anatase (titanium dioxide) by DFT-PBE (remark: the highest of several in any direction) => ν_LO(Γ) 815 1/cm